DFT results

compound; symmetry; method; result
trigonal CdMg2ZnS4; P3m1; SevenNet-l3i5 (machine-learned potential); bulk modulus 57 GPa
Li3POSe3; Cm; SevenNet-0 (machine-learned potential); energy of formation -1.12 eV/atom
tetragonal AlO; P41212; PBEsol; volume 15.3 Å³/atom
tetragonal MnRu2Al3; P4/mmm; PBEsol; "density 7.120 g/cm³; mean distance to the nearest neighbour 2.546 Å; lattice constant a 2.994 Å; lattice constant c 8.796 Å; mean distance from the Ru site to its 8 nearest neighbours 2.560 Å"